Simulation summary

r2SCAN predicts that polar orthorhombic (Pca21) Hf0.5Zr0.5O2 with Sr on 6.25% of the cation sites and Nb on 12.5% of the cation sites (stress-free, one quasi-random Hf13Zr13Nb4Sr2O64 cell, single domain, axis 1 the long one and 3 along the polarization as counted from fluorite) (remark: not checked against measurements) has a piezoelectric constant e33 of -1.25 C/m², a piezoelectric constant e31 of -2.69 C/m², a piezoelectric constant e32 of -2.26 C/m², a piezoelectric constant e15 of -0.25 C/m² and a piezoelectric constant e24 of 0.98 C/m².

LDA gives indium-doped wurtzite Zn$_{0.67}$Mg$_{0.33}$O (4.17% of the cation sites) with 2.08% compensating cation vacancies (stress-free, Zn$_{29}$Mg$_{16}$In$_{2}$O$_{48}$ SQS supercell, one configuration, monodomain) (remark: not checked against measurements; functionals disagree widely) a piezoelectric constant e33 of 1.79 C/m².

LDA predicts that wurtzite GaN with Li on 16.7% of the cation sites and Ta on 16.7% of the cation sites (stress-free, one quasi-random Ga32Li8Ta8N48 cell, single domain) (remark: not checked against measurements; the gap is narrow, which makes responses unsure; functionals disagree widely) has a piezoelectric constant e33 of 1.47 C/m².

HSE06 gives polar Pca2₁ Hf$_{0.25}$Zr$_{0.75}$O$_{2}$ containing Gd on 6.25% of cation sites together with compensating O-site vacancies on 1.56% of O sites (zero external stress, one Zr$_{23}$Hf$_{7}$Gd$_{2}$O$_{63}$ SQS supercell, one domain, index 1 for the long axis and 3 for the polar axis, pointing along P relative to fluorite) (remark: not checked against measurements) a piezoelectric constant e33 of -1.29 C/m², a piezoelectric constant e31 of -1.69 C/m², a piezoelectric constant e32 of -1.63 C/m², a piezoelectric constant e15 of -0.28 C/m² and a piezoelectric constant e24 of 0.58 C/m².

r²SCAN+rVV10 gives the polar Pca2₁ phase of HfO$_{2}$ with 6.25 cat.% Y and H on 3.12% of anion sites (zero external stress, one Hf$_{30}$Y$_{2}$O$_{62}$H$_{2}$ SQS supercell, one domain, index 1 for the long axis and 3 for the polar axis, pointing along P relative to fluorite) (remark: not checked against measurements) a piezoelectric constant e33 of -1.35 C/m², a piezoelectric constant e31 of -1.43 C/m², a piezoelectric constant e32 of -1.41 C/m², a piezoelectric constant e15 of -0.19 C/m² and a piezoelectric constant e24 of 0.59 C/m².

r²SCAN+rVV10 gives polar orthorhombic (space group No. 29) Hf$_{0.5}$Zr$_{0.5}$O$_{2}$ with Mg on 3.12% of cation sites, compensating V_O on 1.56% and uncompensated V_O on 1.56% of O sites (zero external stress, one Zr$_{16}$Hf$_{15}$MgO$_{62}$ SQS supercell, one domain, index 1 for the long axis and 3 for the polar axis, pointing along P relative to fluorite) (remark: not checked against measurements) a piezoelectric constant e33 of -1.23 C/m², a piezoelectric constant e31 of -1.04 C/m², a piezoelectric constant e32 of -1.35 C/m², a piezoelectric constant e15 of -0.06 C/m² and a piezoelectric constant e24 of 0.86 C/m².